Computed values

LaCu2O4 [Ima2]
functional: r2SCAN+U
calculated density: 5.92 g/cc